formula	symmetry	case	theory	remark	result	experiment
GaTaO4	Pnc2	-	DFT-r2SCAN	-	lattice thermal conductivity along a at 300 K by the Boltzmann equation in r2SCAN 7.45 W/(m K); lattice thermal conductivity along b at 300 K by the Boltzmann equation in r2SCAN 7.58 W/(m K); lattice thermal conductivity along c at 300 K by the Boltzmann equation in r2SCAN 5.04 W/(m K); free path beyond which half of the heat is carried at 300 K by the Boltzmann equation in r2SCAN 39.9 nm; mean lattice thermal conductivity with one isotope of each element at 300 K by the Boltzmann equation in r2SCAN 6.71 W/(m K); share of the heat-carrying phonons' scattering that is by four-phonon collisions at 300 K by the Boltzmann equation in r2SCAN 4.8 %	-
Ti2GeH(211) surface	I4/mcm	-	DFT-r2SCAN	-	work function 4.11 eV	-
CsSb2S4(011) surface	P-1	-	DFT-r2SCAN	-	surface energy 0.16 J/m2	-
Sn3Cd6Ba2(11-21) surface	P-62m	-	DFT-r2SCAN	-	surface energy 0.57 J/m2	-
CdGa4As4Se	R3m	(11-23) surface	r2SCAN+rVV10	may be polar	surface energy 0.90 J/m2	-
Zn17Tm2	R-3m	-	DFT-r2SCAN	-	product of λ and the phonons' mean square energy in r2SCAN 69 meV²; logarithmic mean energy of the phonons that couple in r2SCAN 13.0 meV	-
Ge8Te7Se	R3m	-	r2SCAN+rVV10	-	net moment 0.00 μB/atom	-
GaInN2	Pna21	-	DFT-r2SCAN	-	density 6.63 g/cm³; energy above competing phases 16 meV/atom; cohesive energy 4.06 eV/atom	-
PtHo(010) surface	Cmcm	-	DFT-r2SCAN	-	work function 3.09 eV	-
barium metatantalate	Pbam	-	r2SCANh	-	calculated band gap 4.30 eV	BaTa2O6 (orthorhombic): band gap 4.1 eV
AgLaCa2F8	I4/mmm	-	r2SCAN+rVV10	-	energy of formation -3.81 eV/atom	-
Sr3AgZn	P21/m	-	DFT-r2SCAN	-	volume 35.5 Å³/atom	-
Sr3TiTa4O15	Pc	(010) surface	DFT-r2SCAN	-	surface energy 1.08 J/m2	-
Fe4Ni	R-3m	-	r2SCAN, from the optical spectrum	-	plasma energy of the free electrons 6.80 eV	-
Ti2LaN2	Immm	-	DFT-r2SCAN	-	largest atomic moment 0.13 μB; magnetisation 0.00 T; size of the spin polarisation at Fermi level 0.00 %; lead of parallel spins over the best other order -8 meV per magnetic atom	-
Mg2CdSe3	Cc	-	HSEsol	-	volume 26.5 Å³/atom	-